r2SCAN run on orthorhombic Sc-Zr-Fe compound ScZr2Fe [Immm] finished: spin-wave velocity along the fastest direction = 65 km/s, lowest spin-wave speed c_min = 37 km/s
r2SCAN run on tetragonal W-Fe-Al compound WFeAl [I4mm] finished: spin-wave velocity along the fastest direction = 95 km/s, lowest spin-wave speed c_min = 36 km/s
r2SCAN run on orthorhombic Co-Zn-Ga compound CoZnGa [Pmmm] (remark: The state that began with all its spins parallel has lost its moments, and lies 36 meV per spin above this order in r2SCAN, which is far less than parallel spins do in the model. So its spins don't follow the model, and none of these values can be relied on) finished: spin-wave velocity along the fastest direction = 310 km/s
r2SCAN run on orthorhombic NiVSe3 (nickel vanadium selenide) [Ama2] finished: spin-wave velocity along the fastest direction = 27 km/s
r2SCAN run on tetragonal Ti-Fe-Pt compound Ti2FePt [P4/mmm] (remark: With all its spins parallel, the crystal lies 6.3 meV per spin above this order in r2SCAN, which is far less than in the model. So its spins don't follow the model, and none of these values can be relied on) finished: spin-wave velocity along the fastest direction = 39 km/s
r2SCAN run on tetragonal Zr-Co-Pd compound Zr2Co2Pd [P4/mbm] (remark: With all its spins parallel, the crystal lies 1.7 meV per spin above this order in r2SCAN, which is far less than in the model. So its spins don't follow the model, and none of these values can be relied on) finished: spin-wave velocity along the fastest direction = 92 km/s
r2SCAN run on tetragonal Sc-Zn-In compound Sc5Zn4In [P4/mmm] finished: spin-wave velocity along the fastest direction = 25 km/s
r2SCAN run on monoclinic Rb4Fe2O5 (rubidium iron oxide) [C2/c] finished: spin-wave velocity along the fastest direction = 28 km/s
r2SCAN run on Ti2CoIr2PdAl2 [P-4m2] finished: spin-wave velocity along the fastest direction = 19 km/s
r2SCAN+rVV10 run on orthorhombic InCrSe3 (indium chromium selenide) [Pnma] finished: spin-wave velocity along the fastest direction = 5.0 km/s
r2SCAN run on tetragonal Sc2MnZnC (scandium manganese zinc carbide) [P4/mmm] (remark: With all its spins parallel, the crystal lies 288 meV per spin above this order in r2SCAN, which is far more than in the model. So its spins don't follow the model, and none of these values can be relied on) finished: spin-wave velocity along the fastest direction = 79 km/s, lowest spin-wave speed c_min = 65 km/s
r2SCAN run on Cu2CrTe4 [P-42m] finished: spin-wave velocity along the fastest direction = 96 km/s
r2SCAN run on La5Mo2O12 [P1] finished: spin-wave velocity along the fastest direction = 41 km/s, lowest spin-wave speed c_min = 1.8 km/s
r2SCAN run on Ti2FeAu [P4/mmm] finished: spin-wave velocity along the fastest direction = 39 km/s, lowest spin-wave speed c_min = 32 km/s
r2SCAN run on Ti2CrIn [P4/mmm] finished: spin-wave velocity along the fastest direction = 62 km/s, lowest spin-wave speed c_min = 48 km/s
r2SCAN run on VPd4Au [Pmmm] finished: spin-wave velocity along the fastest direction = 92 km/s
r2SCAN run on tetragonal Ti-Ir-Pd compound Ti3IrPd2 [P4/mmm] finished: spin-wave velocity along the fastest direction = 12 km/s